According to HSE06, a vacancy of B next to a vacancy of N in h-BN in P63/mmc (at the measured lattice, charge -1, spin 1/2, about C2v symmetry, nucleus: B with 3 N at 1.40 to 1.50 Å, 1.4 Å from the atom with the most spin, mean of 2 alike) (remark: in a test radical the isotropic part was over 25% off the all-electron value) has a principal ¹¹B hyperfine value (smallest in size) of 6.57 MHz, a principal ¹¹B hyperfine value (middle in size) of 9.17 MHz, a principal ¹¹B hyperfine value (largest in size) of 23.7 MHz and a core-polarization part of the isotropic ¹¹B hyperfine coupling of 0.21 MHz.